Computed values

Q: What does HSE06-D3(BJ)//r²SCAN+rVV10 give for the etch step (*O)2SiF2 + HF(g) + NH3(g) → (*O)SiF3 + *OH + NH3(g) (HF breaking the Si-O back bond, with NH3 as the proton's relay; once the site has reacted with 1 HF) on amorphous SiO2 surface with an OH density of 4.1 nm⁻² (at a site where one Si atom starts bonded to F at 1.57, F at 1.58, O at 1.59, O at 1.61 Å, 1.45 nm² cell) (remark: not checked against measurements; a proton is already shared or passed in the adsorbed state; one patch of a glass that a learned potential made; one site of one small amorphous model; the surface is metastable, as it has a lower form)?
A: The total adsorption energy of both molecules before reaction, negative if bound is -1.74 eV.